Formula  Symmetry  Case  Method  Remark  Result
zinc-blende GaP  -  P(i) center, charge +1, atom: P with 2 P at 2.19 Å and 1 Ga at 2.22 Å, part of the defect  r2SCAN meta-GGA  -  Bader charge of P (ground state) -0.29 e; change in the Bader charge of P (from the perfect crystal) 0.51 e
diamond-cubic Ge  -  P(Ge)–F(i) pair, at the measured lattice, charge 0, atom: P with 4 Ge at 2.40 to 2.62 Å, part of the defect  r2SCAN meta-GGA  -  Bader charge of P (ground state) -0.60 e
beta-Si3N4  -  Ge(Si)–P(Si) pair, charge +1, atom: P with 4 N at 1.64 to 1.66 Å, part of the defect  r2SCAN meta-GGA  -  Bader charge of P (ground state) 3.51 e
Al  Fm-3m  substitutional P solute on the Al site at a coherent (111) twin boundary  r²SCAN (VASP)  -  Bader charge of P (on the site nearest the fault plane) -1.8 e; shortest P-Al distance (on the site nearest the fault plane) 2.705 Å; displacement of P off its site (on the site nearest the fault plane) 0.14 Å; Bader charge of P (far from the fault) -1.7 e; shortest P-Al distance (far from the fault) 2.808 Å; displacement of P off its site (far from the fault) 0.00 Å
W  Im-3m  substitutional P solute on the W site at a coherent (112) twin boundary  r2SCAN meta-GGA  -  Bader charge of P (on the site nearest the fault plane) -0.94 e; distance from P to its nearest atom (on the site nearest the fault plane) 2.687 Å; Bader charge of P (far from the fault) -0.93 e; distance from P to its nearest atom (far from the fault) 2.729 Å; relaxation volume (far from the fault) -3.9 Å³
Ru  P63/mmc  P on Ru's site at the top of the slip by 1/3[-12-10] on (10-10)  r2SCAN meta-GGA  -  Bader charge of P (on the site nearest the fault plane) -0.34 e; distance from P to its nearest atom (on the site nearest the fault plane) 2.498 Å; Bader charge of P (far from the fault) -0.38 e; distance from P to its nearest atom (far from the fault) 2.629 Å; relaxation volume (far from the fault) -1.3 Å³
pristine (001) facet of C54-type TiSi2  -  P atom (bonded to 3 H, and to Ti of the surface) of intact adsorbed PH3, coverage 0.64 per nm²  r²SCAN on r²SCAN+rVV10 geometries  the thin slab distorts; the surface is metastable, as it has a lower form; at best metastable, as a reacted form is lower  Bader charge of P (ground state) 1.36 e; Bader charge of P (with the core hole, counting its charge) 0.16 e; adsorbate's gain of Bader electrons with the core hole (which overstates the charge transfer) 0.71
InP(100)-(2×2), ending in P dimers with one H each  -  surface P atom (bonded to P and 2 In; level with the surface's top heavy atom; one of 4 alike)  r²SCAN on r²SCAN+rVV10 geometries  -  Bader charge of P (ground state) -0.49 e; Bader charge of P (with the core hole, counting its charge) -0.66 e
Al3Sc  Pm-3m  P trapped at a vacancy of Al, P next to 4 Sc and 8 Al  r2SCAN meta-GGA  -  Bader charge of P -1.66 e; Bader volume of P 24.1 Å³
4H-SiC  -  P(C)–F(i) pair, 4H polytype, charge 0, on the C site with 4 Si at 1.88 to 1.90 Å, atom: P with 4 Si at 2.10 to 2.18 Å and 1 F at 2.25 Å, part of the defect  r2SCAN meta-GGA  -  Bader charge of P (ground state) -1.94 e
(2×2)-O_fcc/Ir(111) at θ_O = 0.25  -  P atom (bonded to 3 H, and to Ir of the surface) of intact adsorbed PH3, coverage 0.98 per nm²  r²SCAN on r²SCAN+rVV10 geometries  at best metastable, as a reacted form is lower  Bader charge of P (ground state) 1.76 e; Bader charge of P (with the core hole, counting its charge) 0.33 e; adsorbate's gain of Bader electrons with the core hole (which overstates the charge transfer) 0.77